With HSE, we obtain for a vacancy of Ti in rutile TiO2 (P42/mnm) (charge -3, spin 1/2, about C1 symmetry, nucleus: Ti with 6 O at 1.75 to 2.14 Å, 1.98 Å from the atom with the most spin) (remark: this charge is never the stable one) a smallest-magnitude principal value of the ⁴⁷Ti hyperfine tensor of 3.94 MHz, a ⁴⁷Ti principal hyperfine coupling constant (intermediate in magnitude) of 4.31 MHz, a ⁴⁷Ti hyperfine matrix eigenvalue with the largest absolute value of 4.79 MHz and an a<sub>iso</sub>^core(⁴⁷Ti) of -1.44 MHz.